Computed values

At the revPBE level, L10 NiCu (space group P4/mmm) shows a volume per atom of 12 Å3/atom.
According to rev-vdW-DF2, NbW<sub>3</sub>S<sub>8</sub> (space group Imm2) ((010) biaxial strain, ε = -1%) has a volume per atom of 18 Å3/atom.